First-principles data

HISS+SOC predicts that an AlLa₃Zn₂(110) slab (P4/mmm) (7.8 Å thick film) (remark: doubtful) has a density of states N(E) averaged over approximately E_F ± 0.2 eV of 0.584 states/eV per atom.
r2SCAN meta-GGA predicts that a sheet of MnCoNiSe3 (P21/m) (1 layer) (remark: doubtful) has a density of states N(E) averaged over approximately E_F ± 0.2 eV of 0.459 states/eV per atom, a spin polarization near E_F of 52.60 % and a maximum site-projected spin moment of 3.798 μ_B.
r2SCAN meta-GGA gives a BiInSn₃(001) slab (P2₁/m) (8.7 Å thick film) a density of states N(E) averaged over approximately E_F ± 0.2 eV of 0.507 states/eV per atom.
DFT (PBEsol) predicts that the (001) surface of MnAu2Sn6 (Immm) (7.1 Å film) has a density of states N(E) averaged over approximately E_F ± 0.2 eV of 0.727 states/eV per atom, a spin polarization near E_F of -29.58 % and a maximum site-projected spin moment of 2.637 μ_B.
HSE06 hybrid DFT predicts that a slab cut parallel to the (101̄0) plane of BiMg₅ (thickness ≈ 8 Å, indexed as {11-20} in the underlying hexagonal cell) has a density of states N(E) averaged over approximately E_F ± 0.2 eV of 0.352 states/eV per atom.
r²SCAN+SOC gives a CuPd₃(0001) slab (P6₃/mmc) (11.1 Å thick film) a density of states N(E) averaged over approximately E_F ± 0.2 eV of 1.198 states/eV per atom.
HSE06 hybrid DFT gives a CoW(112̄0) slab (R3̄m) (6.7 Å thick film) a density of states N(E) averaged over approximately E_F ± 0.2 eV of 0.547 states/eV per atom, a spin polarization near E_F of 4.31 % and a maximum site-projected spin moment of 2.119 μ_B.
DFT (PBEsol) predicts that an In₂NY₆(111) slab (Fm3̄m) (16.6 Å thick film) has a density of states N(E) averaged over approximately E_F ± 0.2 eV of 0.919 states/eV per atom.
HSE03 predicts that an Au₂SnY₂(101) slab (P4₂/mnm) (10.7 Å thick film) has a density of states N(E) averaged over approximately E_F ± 0.2 eV of 0.509 states/eV per atom.
PBEsol+D3(BJ) gives an As₂LaU(110) slab (P4/mmm) (5.9 Å thick film) a density of states N(E) averaged over approximately E_F ± 0.2 eV of 1.682 states/eV per atom, a spin polarization near E_F of 90.29 % and a maximum site-projected spin moment of 2.244 μ_B.
r2SCAN meta-GGA predicts that a slab cut parallel to the (110) plane of Al₂Ru₃W (approx. thickness: 8 Å, orientation: {110} (parent cubic basis), substitution: Ga for outermost Al) has a density of states N(E) averaged over approximately E_F ± 0.2 eV of 0.573 states/eV per atom.
optB86b-vdW gives Cu₂In₂Sb (C2/m) a density of states N(E) averaged over approximately E_F ± 0.2 eV of 0.348 states/eV per atom.
DFT-LDA predicts that AgAl₂Ni (P4/mmm) has a density of states N(E) averaged over approximately E_F ± 0.2 eV of 0.242 states/eV per atom and an average Fermi velocity of 9.491 10⁵ m/s.
r2SCAN meta-GGA predicts that the (110) surface of RhBi4 (P4/nbm) (19.9 Å film) (remark: doubtful) has a density of states N(E) averaged over approximately E_F ± 0.2 eV of 0.468 states/eV per atom.
HISS+SOC predicts that an In₃Pt₂Y₂(110) slab (C2/m) (11.9 Å thick film) has a density of states N(E) averaged over approximately E_F ± 0.2 eV of 0.478 states/eV per atom.
BEEF-vdW predicts that a freestanding sheet of Se₆VZr₂ (R3̄) (2-layer) has a density of states N(E) averaged over approximately E_F ± 0.2 eV of 0.540 states/eV per atom, a spin polarization near E_F of 85.76 % and a maximum site-projected spin moment of 1.279 μ_B.